Computed values

Q: What does PW6B95-D3(BJ)//ωB97X-D3(BJ) give for gaseous RuO(CH2CHCHCH2)(CO)2?
A: The spin-state energy of the triplet with respect to the singlet is 18.0 kJ/mol.